Simulation summary

Formula, Theory, Result
the reaction Ru(C2H5)Cp(CO)2* + O* → Ru(C2H4)Cp(CO)2* + OH* on Ru(0001), rev-vdW-DF2, "C-H bond length in the transition state (breaking bond) 1.46 Å; H–O distance in the transition state, forming bond 1.21 Å; imaginary frequency of the transition state (magnitude, rigid slab) 1302 cm^-1; Bader charge on the adsorbate in the transition state (net) -1.57 e; zero-point energy correction to the forward activation energy -0.19 eV"
the reaction CH3C(CH3)N* → CH3C(CH2)N* + H* on Mo(110), rev-vdW-DF2, "C-H bond length in the transition state (breaking bond) 1.44 Å; imaginary frequency of the transition state (magnitude, rigid slab) 849 cm^-1; Bader charge on the adsorbate in the transition state (net) -1.11 e; zero-point energy correction to the forward activation energy -0.13 eV"